Calculated properties

At the DFT (PBE) level, Rb4OI2 in I4/mmm shows a formation energy of -1.3 eV per atom.
According to r2SCAN meta-GGA, Pd2Sn3Sb in P-4m2 has a volume of 23 Å³ per atom.
At the HSE06 hybrid DFT level, BaHgO2 in P63/mmc shows a calculated least direct gap of 4.25 eV.
At the HSE06 hybrid DFT level, Tl2CoF4 in I4/mmm shows a calculated band gap of 4.0 eV.
According to DFT (PBE), TlLuSe2 in R-3m has a formation energy of -1.3 eV per atom.
At the r2SCAN+U level, NiTeO3·H2O in Pmn21 shows a volume of 13 Å³ per atom.
According to r2SCAN meta-GGA, AcHg2In in Fm-3m has a formation energy of -0.5 eV per atom.
In experiments on KMnF3 (Pm-3m), the ordered moment is 5 μB (perovskite, for Mn). At the r2SCAN+U level, cubic perovskite potassium manganese fluoride shows a largest atomic moment of 4.23 μB, a magnetisation of 0.00 T and a lead of parallel spins over the best other order of -33 meV per magnetic atom.
According to r2SCAN+rVV10, Cu4NbS4Cl in C2 has a magnetic moment of 0.0 μB per atom.
According to r2SCAN+U, La2CoAlO6 in Fm-3m has a volume of 11 Å³ per atom.
According to r2SCAN+U, ZnNi3Mn5F18 in P321 has a formation energy of -2.7 eV per atom.
At the HSE06 hybrid DFT level, Cs2BiOF3 in Pmc21 shows a calculated band gap of 3.9 eV.